hexagonal ReTaS4 (space group P-6m2) / PBE+D3(BJ) / formation energy -0.79 eV per atom
Ga5BAsSb5 (space group Pmm2) / PET-OMat-S (machine-learned potential) / mean atomic volume 26.8 Å³/atom
trigonal MoZr2N3 (space group P-3m1), -2.4% [0001] uniaxial strain / PET-OMat-S (machine-learned potential) / energy relative to the unstrained structure 5.950 meV per atom / uniaxial stress (+ tensile, − compressive) -7.439 GPa
cubic Cs3Sb (space group Fm-3m) / PBE / theoretical band gap 0.63 eV; vs experimental value: band gap = 1.6 eV (DO3)